Simulation summary

Crystal & Case & Functional & Remark & Result \\
\hline
reaction Si2H6* + Br* → SiH3SiH2* + HBr* on Si-terminated tetragonal MoSi2(112) precovered with 6.5 Br per nm² & surface cell area 1.24 nm² & optB88-vdW//rev-vdW-DF2 & the same calculation in rev-vdW-DF2 missed its lab check on clean surfaces' barriers; the surface itself rearranges; the layer has a lower arrangement that the search missed; the barrier may be too high, as the path starts above the reactants' lowest state; the layer rearranges into a higher form than its reference, and a lower one may exist & Ea relative to separately adsorbed reactants 2.34 eV \\
BH3* + F* → BH2* + HF* on Pt(111) & - & r2SCAN+rVV10//rev-vdW-DF2 & the same calculation in rev-vdW-DF2 missed its lab check; only an estimate, as no saddle converged; the top lies below the separated reactants or products & Ea relative to separately adsorbed reactants -0.01 eV \\
reaction Mo(CH2CHCHCH2)3* + O* → Mo(CH2CHCHCH2)2* + CH2CHCH(CH2)O* on Mo(110) precovered with 9.1 O per nm² & surface cell area 1.75 nm² & r2SCAN+rVV10//rev-vdW-DF2 & the same calculation in rev-vdW-DF2 missed its lab check on clean surfaces' barriers; the barrier may be too high, as the path starts above the reactants' lowest state; the layer rearranges into a higher form than its reference, and a lower one may exist; only an estimate, as no saddle converged & Ea relative to separately adsorbed reactants 3.78 eV \\
the reaction Ni(tmeda)Cl2* + Al(N(CH3)2)2* → Ni(tmeda)Cl* + Al(N(CH3)2)2Cl* on Al-terminated NiAl(100) & tmeda: tetramethylethylenediamine & optB88-vdW//rev-vdW-DF2 & the same calculation in rev-vdW-DF2 missed its lab check; the barrier may be far too high, as the path may not begin at the reactant's lowest pose & Ea relative to separately adsorbed reactants 1.23 eV \\
the reaction IrF6* + Si* → IrF5* + SiF* on Ir(100) & - & RPBE//rev-vdW-DF2 & the path may rise further; only an estimate, as no saddle converged & Ea relative to separately adsorbed reactants 0.17 eV \\
reaction Al(CH3)3F* + RuF4* → Al(CH3)2F* + Ru(CH3)F4* on the Al/Ru-terminated RuAl(110) surface & - & optB88-vdW//rev-vdW-DF2 & the same calculation in rev-vdW-DF2 missed its lab check; a bond is so stretched that an adsorbate may be little more than its pieces; the path may not begin at the reactant's pose; further bonds break past the saddle & Ea relative to separately adsorbed reactants 0.85 eV \\
Co(tmeda)(C2H5)Cl* + H* → Co(tmeda)Cl* + C2H6* over Co(0001) & tmeda: tetramethylethylenediamine & r2SCAN+rVV10//rev-vdW-DF2 & the same calculation in rev-vdW-DF2 missed its lab check; its magnetic state may differ from rev-vdW-DF2's; the barrier may be far too high, as the path may not begin at the reactant's lowest pose; further bonds break past the saddle & Ea relative to separately adsorbed reactants 1.45 eV \\
CH2CHCH2O* + O* → CH2CHCHO* + OH* on Ni(111) & - & optB88-vdW//rev-vdW-DF2 & the same calculation in rev-vdW-DF2 missed its lab check & Ea relative to separately adsorbed reactants 1.27 eV \\
reaction Ru(Me-amd)2(CO)2* + O* → Ru(CH3NC(CH3)NCH2)(Me-amd)(CO)2* + OH* on Ru(10-15) precovered with 5.9 O per nm² & 1.69 nm² cell, Me-amd: N,N'-dimethylacetamidinate & RPBE//rev-vdW-DF2 & the layer rearranges into a higher form than its reference, and a lower one may exist; the search may have missed a lower arrangement of the layer & Ea relative to separately adsorbed reactants 1.50 eV \\
elementary reaction Al(CH3)3(ads) + ZrI4(ads) → Al(CH3)3I(ads) + ZrI3(ads) on the Al-terminated (110) surface of ZrAl3 (D0_23) & - & rev-vdW-DF2 & this method missed its lab check; close to its periodic image, so may depend on the cell's size; the path's real top is probably higher; only an estimate, as no saddle converged & Ea relative to separately adsorbed reactants 1.68 eV \\
reaction Al(N(CH3)2)* + H* → Al* + HN(CH3)2* on Al/Cu-terminated η2-CuAl(001) (axes b < c < a) & - & RPBE//rev-vdW-DF2 & the saddle is only one stage's, and another may be higher; a lower path, on which other bonds change too, may exist; DFT didn't follow the whole path & Ea relative to separately adsorbed reactants 1.19 eV \\
reaction SiH4* + F* → SiH3* + HF* on Si-terminated IrSi(011) (axes b < a < c) precovered with 5.1 F per nm² & surface cell area 1.57 nm² & rev-vdW-DF2 & this method missed its lab check on clean surfaces' barriers; an adsorbed state may be short-lived; it may split as it lands; the surface itself rearranges; the layer rearranges into a higher form than its reference, and a lower one may exist; the barrier may be too high, as the path starts above the reactants' lowest state; DFT didn't follow the whole path & Ea relative to separately adsorbed reactants 0.97 eV \\
elementary step AlH(CH3)2Cl(ads) + Cu(ads) → Al(CH3)2Cl(ads) + CuH(ads) on θ-CuAl2(101) (Al/Cu termination) & - & r2SCAN+rVV10//rev-vdW-DF2 & the same calculation in rev-vdW-DF2 missed its lab check; a bond is so stretched that an adsorbate may be little more than its pieces; the saddle has no imaginary mode on a rigid slab & Ea relative to separately adsorbed reactants 0.53 eV \\
reaction Hf(NH2)CpCl2* + H* → Hf(NH2)CpCl* + HCl* on Hf/N-terminated HfN(100) & - & optB88-vdW//rev-vdW-DF2 & the same calculation in rev-vdW-DF2 missed its lab check; freeing the products takes more than this barrier; only an estimate, as no saddle converged; a reactant or product has no intact minimum & Ea relative to separately adsorbed reactants 2.30 eV \\
reaction ScCp2Cl* + H* → ScCpCl* + CpH* on Al/Sc-terminated Al3Sc(111) precovered with 10.3 H per nm² & surface cell area 2.03 nm² & rev-vdW-DF2 & this method missed its lab check on clean surfaces' barriers; only an estimate, as no saddle converged & Ea relative to separately adsorbed reactants 1.51 eV \\
reaction CH3OH* + F* → CH3O* + HF* on Rh(111) precovered with 9.9 F per nm² & surface cell area 1.01 nm² & optB88-vdW//rev-vdW-DF2 & the same calculation in rev-vdW-DF2 missed its lab check on clean surfaces' barriers & Ea relative to separately adsorbed reactants 0.77 eV \\
MoO2Cl2* + Si* → MoO2Cl* + SiCl* at the Si-terminated (110) facet of Mo3Si with 8.9 Si per nm² already preadsorbed & surface cell area 1.35 nm² & rev-vdW-DF2 & this method missed its lab check on clean surfaces' barriers; an adsorbed state may be short-lived; the surface itself rearranges; the layer rearranges into a higher form than its reference, and a lower one may exist; a lower path, on which other bonds change too, may exist; further bonds break past the saddle & Ea relative to separately adsorbed reactants 0.77 eV \\
HCl* + O* → OH* + Cl* on an Al-terminated Ni2Al3(10-11) slab & - & rev-vdW-DF2 & this method missed its lab check; the top lies below the separated reactants or products & Ea relative to separately adsorbed reactants -0.03 eV \\
reaction Si3H8* + Cl* → SiH3SiH2SiH2* + HCl* on Si-terminated NbSi2(10-12) precovered with 9.1 Cl per nm² & surface cell area 1.53 nm² & rev-vdW-DF2 & this method missed its lab check on clean surfaces' barriers; the surface itself rearranges; an adsorbed state may be short-lived; it may split as it lands; the layer rearranges into a higher form than its reference, and a lower one may exist; the layer has a lower arrangement that the search missed; the barrier may be too high, as the path starts above the reactants' lowest state; the search may have missed a lower arrangement of the layer; may include a further rebuilding of the surface & Ea relative to separately adsorbed reactants 2.36 eV \\
reaction Sc(acac)3* + H* → Sc(acac)2* + Hacac* on Sc/Si-terminated ScSi(010) (axes c < a < b) & Hacac: acetylacetone (enol), acac: acetylacetonate & rev-vdW-DF2 & this method missed its lab check & Ea relative to separately adsorbed reactants 2.65 eV \\
reaction Ta(N(CH3)2)5(NH2)* + H* → Ta(N(CH3)2)4(NH2)* + HN(CH3)2* on N-terminated ε-TaN(10-11) & - & optB88-vdW//rev-vdW-DF2 & the same calculation in rev-vdW-DF2 missed its lab check; only an estimate, as no saddle converged & Ea relative to separately adsorbed reactants 0.44 eV \\
the reaction MoI4* + SiI3* → MoI3* + SiI4* on Si-terminated Mo5Si3(110) & - & optB88-vdW//rev-vdW-DF2 & the same calculation in rev-vdW-DF2 missed its lab check; close to its periodic image, so may depend on the cell's size; the saddle is only one stage's, and another may be higher; a much lower path may exist; DFT didn't follow the whole path & Ea relative to separately adsorbed reactants 2.02 eV \\
H2* + Cl* → HCl* + H* on Al/Ir-terminated IrAl(110) with a Cl precoverage of 7.8 per nm² & surface cell area 1.02 nm² & optB88-vdW//rev-vdW-DF2 & the same calculation in rev-vdW-DF2 missed its lab check on clean surfaces' barriers; the layer rearranges into a higher form than its reference, and a lower one may exist & Ea relative to separately adsorbed reactants 1.10 eV; reverse activation barrier from the separately adsorbed products 1.52 eV \\
NH3* + I* → NH2* + HI* on the Si-terminated HfSi(210) surface (b < c < a) & - & optB88-vdW//rev-vdW-DF2 & the same calculation in rev-vdW-DF2 missed its lab check; a lower minimum lies just before the saddle & Ea relative to separately adsorbed reactants 1.73 eV \\
reaction TiCl4* + Al* → TiCl3* + AlCl* on Al-terminated γ-TiAl(110) precovered with 17.5 Al per nm² & surface cell area 1.37 nm² & optB88-vdW//rev-vdW-DF2 & the same calculation in rev-vdW-DF2 missed its lab check on clean surfaces' barriers; the barrier may be too low, as DFT didn't follow the whole path; DFT didn't follow the whole path & Ea relative to separately adsorbed reactants 0.32 eV \\
reaction ZrCpCl3* + SiH3* → ZrCpCl2* + SiH3Cl* on Si-terminated ZrSi2(021) (axes c < a < b) & - & RPBE//rev-vdW-DF2 & - & Ea relative to separately adsorbed reactants 1.31 eV \\
the reaction WOCl4* + Si* → WOCl3* + SiCl* on Si-terminated tetragonal WSi2(112) precovered with 14.5 Si per nm² & 1.24 nm² cell & optB88-vdW//rev-vdW-DF2 & the same calculation in rev-vdW-DF2 missed its lab check on clean surfaces' barriers; the surface itself rearranges; the layer rearranges into a lower form than its reference; the search may have missed a lower arrangement of the layer; only an estimate, as no saddle converged & Ea relative to separately adsorbed reactants 0.57 eV; reverse activation barrier from the separately adsorbed products 1.61 eV \\
the reaction Ti(N(CH3)2)2Cl2* + Si* → Ti(N(CH3)2)2Cl* + SiCl* on Si/Ti-terminated Ti5Si3(0001) & - & RPBE//rev-vdW-DF2 & the program warned about an electronic state; the barrier may be far too high, as the path may not begin at the reactant's lowest pose; only an estimate, as no saddle converged & Ea relative to separately adsorbed reactants 0.98 eV \\
reaction Ti(CH3)2Cp2* + H* → Ti(CH3)2(Cp)* + CpH* on Si/Ti-terminated C54-TiSi2(131) (axes a < b < c) & - & rev-vdW-DF2 & this method missed its lab check; the path may rise further; only an estimate, as no saddle converged & Ea relative to separately adsorbed reactants 0.51 eV \\